First-principles data

We ran r2SCAN ΔSCF on r2SCAN+rVV10 geometries on a surface Zr atom (bonded to 6 O, and to N of the adsorbate; 1.0 Å below the adsorbate-free surface's top heavy atom; one of 3 alike) beside the adsorbed product of the step Hf(NEtMe)4 → Hf(NEtMe)3* + NEtMe* on bare m-ZrO₂(-111) surface (surface concentration Γ = 0.75 nm⁻²) (remark: its lab check passed, but had no case like this; the product may have lower forms; less sure for a transition metal in a compound) and found that its XPS chemical shift of Zr 3d5/2 from the substrate component is -0.08 eV, its ΔBE_initial(Zr 3d5/2) vs. substrate peak is -0.02 eV and its final-state contribution to the Zr 3d5/2 core-level shift relative to the substrate peak is -0.06 eV.